Simulation summary

crystal & space group & system & functional & remark & specific surface energy [J/m^2] \\
\hline
VCoGe & Pnma, #62 & (010)-oriented surface, 7.3 Å thick layer & CHGNet 0.3.0 (machine-learned potential) & - & 1.22 \\
Nb2CrRuN2 & P4mm, #99 & (110)-oriented surface, 8.5 Å thick layer & MACE-MPA-0 (machine-learned potential) & - & 1.66 \\
FePt5 & P4/mmm, #123 & (110)-oriented surface, 3.9 Å thick layer & DFT-HSE06 & doubtful: it includes the strain energy of another functional's geometry & 2.09 \\
orthorhombic yttrium indium oxide & - & (100)-oriented surface, 11.6 Å thick layer & MACE-MPA-0 (machine-learned potential) & - & 1.16 \\
Sc5ZrRh4 & P4/mmm, #123 & (110)-oriented surface, 9.0 Å thick layer & DFT-HSE06 & doubtful: it includes the strain energy of another functional's geometry & 1.63 \\
Pd8Au2Te & C2/m, #12 & (110)-oriented surface, 3.9 Å thick layer & DFT-HSE06 & doubtful: it includes the strain energy of another functional's geometry & 1.32 \\
RuAsSe & P21/c, #14 & (001)-oriented surface, 8.5 Å thick layer & DFT (LDA) & doubtful: it includes the strain energy of another functional's geometry & 1.11 \\
TiTaMo2 & P4mm, #99 & (110)-oriented surface, 8.9 Å thick layer & EAM (force field) & - & 1.92 \\